{"formula": "the reaction H2* → 2 H* on Mo(110) precovered with 1.7 (CH3)3CN per nm²", "case": "1.75 nm² cell", "xc": "harmonic transition-state theory on RPBE//rev-vdW-DF2", "log10 of the backward rate constant in s⁻¹ (300 °C, per site at unit coverages)": 4.3, "log10 of the reaction probability per collision from the gas (300 °C, if the layer doesn't block it)": -0.3}